DFT results

When AuAl$_2$TiS$_5$ (P2$_1$/m) is calculated with r2SCAN+rVV10, the ΔE$_f$ is -1.2 eV atom⁻¹.

We ran r2SCAN+D4 on MoO$_2$Br$_2$ (Cc) (nonmagnetic calculation) and found that its ΔE$_f$ is -1.4 eV atom⁻¹. In experiments on MoO2Br2 (phase not stated), the formation enthalpy is -150.4 kcal/mol (298 K).

When BePtSe3 (C2/m) is calculated with r2SCAN+rVV10, the ΔE$_f$ is -0.5 eV atom⁻¹.

We ran r2SCAN+rVV10 on As2TeS2 (C2) and found that its ΔE$_f$ is -0.1 eV atom⁻¹.